Simulation summary

Compound & Symmetry & Theory & Remark & Result \\
\hline
tetragonal HfIn₈Ta₃ & #139 & r²SCAN & - & near-Fermi-level density of states (DOS, window half-width ≈ 0.4 eV) 0.417 states/eV per atom; maximum zone-centre phonon frequency ω_max of the modelled cell 175.7 cm^-1 \\
hexagonal B₂Ti & - & GGA-PBEsol & - & near-Fermi-level density of states (DOS, window half-width ≈ 0.4 eV) 0.141 states/eV per atom; direction-averaged Drude plasma frequency 3.674 eV; bare in-plane plasma frequency ωp,ab 3.788 eV; intraband plasma frequency ωp (E ∥ c) 3.435 eV; ρ0λ averaged over transport directions 21.95 10⁻¹⁶ Ω m²; basal-plane ρλ 20.09 10⁻¹⁶ Ω m² \\
rhombohedral Nb₄Ru & #166 & GGA-PBEsol & - & near-Fermi-level density of states (DOS, window half-width ≈ 0.4 eV) 0.674 states/eV per atom; polycrystalline shear modulus in the Voigt-Reuss-Hill approximation 81.31 GPa; aggregate Young's modulus Y (VRH) 216.6 GPa; C11 316.3 GPa; C12 155.2 GPa; C13 171.5 GPa \\
δ-CuTi & - & r²SCAN & doubtful: the cells may be in different spin or electronic states, so their differences needn't come from the stated change & near-Fermi-level density of states (DOS, window half-width ≈ 0.4 eV) 1.136 states/eV per atom \\